Calculated properties

According to r²SCAN+rVV10, 4.0 nm⁻² HCl adsorbed on β-Si3N4(0001) with 6.0 nm⁻² NH2 and 6.0 nm⁻² NH (1.50 nm² cell) (remark: from a provisional projection) has a mean ICOHP per H-N bond, added H with 1 N neighbors of -8.43 eV and an average covalent bond order ICOBI between H and N for newly added H bonded to 1 N of 0.76. At the r²SCAN+rVV10 level, AlN(10-10), with one NH2 on each top Al and one H on each top N, after adsorbing 4.3 HF per nm² (0.93 nm² cell) (remark: from a provisional projection) shows a mean ICOHP per H-N bond, added H with 1 N neighbors of -8.92 eV and an average covalent bond order ICOBI between H and N for newly added H bonded to 1 N of 0.87.